First-principles data

Task: estimate the DFT-PBE result for the (010) RbBSe3 surface [P21/c] (t_film = 6.1 Å).
Answer: valence band maximum below the vacuum level 3.78 eV

Q: What does PBE+D3(BJ) give for a sheet of HfTe2 [P-3m1] (3 layers)?
A: The work function Φ is 4.76 eV.

Task: estimate the RPBE result for the (100) InGa2As3 surface [I-4m2] (t_film = 8.3 Å) (remark: doubtful: it includes the strain energy of another functional's geometry).
Answer: E_surf 0.43 J/m^2

Task: estimate the DFT-PBEsol result for the (10-10) ZrN surface [P63/mmc] (t_film = 5.5 Å).
Answer: avg. NN distance rNN 2.188 angstrom, film thickness measured between the outermost atomic centers 4.045 angstrom and minimum atomic pair distance r_min 2.169 angstrom

Q: What does hybrid DFT (HSE06) give for a sheet of MoW2Se3Te3 (remark: doubtful)?
A: The CBM depth below vacuum is 3.85 eV.

Task: estimate the r2SCAN+rVV10 result for Na2BaMgPNO8 [P3].
Answer: effective mass of electrons 0.62 m0

Task: estimate the DFT-PBE result for the (11-20) Ca2Zn2S3Se surface [P3m1] (t_film = 6.3 Å).
Answer: CBM depth below vacuum 2.82 eV

Q: What does DFT (LDA) give for a two-dimensional structure of tetradymite-type Sb2SeTe2 (number of layers: 2)?
A: The CBM depth below vacuum is 4.69 eV.

Task: estimate the PBE+D3(BJ) result for a two-dimensional structure of Zr2S2SeTe [Pm] (number of layers: 2).
Answer: cleavage energy 0.45 J/m^2

Q: What does PET-OMat-S (machine-learned potential) give for the (100) Si4C surface [I-4m2] (t_film = 3.5 Å)?
A: The E_surf is 0.95 J/m^2.

Task: estimate the DFT-PBE result for the (100) surface of NaMnP [P4/nmm] (3.8 Å film).
Answer: net magnetization 0.91 Bohr magnetons per atom

Q: What does PBE+D3 give for In2Ga2AlAs3P2 [Cm]?
A: The cell volume per atom is 24.2 Å³/atom.

Task: estimate the DFT (LDA) result for Ni2CuAl3 [P4mm].
Answer: density of states within about 0.4 eV of the Fermi energy 0.321 states/eV per atom

Task: estimate the DFT (r2SCAN) result for the (11-20) YAlO3 surface [R-3c] (t_film = 10.6 Å).
Answer: E_surf 1.52 J/m^2

Task: estimate the TPSS result for Br substituting for S in rock-salt BaS [Fm-3m] (1 in 16) (remark: doubtful).
Answer: total magnetization of the cell 0.256 μB and largest on-site spin moment 0.004 μB

Task: estimate the DFT (r2SCAN) result for K2MgNiF6 [P4/mmm].
Answer: net magnetization 0.20 Bohr magnetons per atom